First-principles data

Q: What does DFT (r2SCAN) give for Mg2Cu4Zn3 intermetallic in C2/m?
A: The Cu 3d electron count per atom (filled states) is 9.8, the centroid of the occupied Cu 3d PDOS (E_F = 0) is -3.25 eV, the Zn 3d electron count per atom (filled states) is 10 and the centroid of the occupied Zn 3d PDOS (E_F = 0) is -7.73 eV.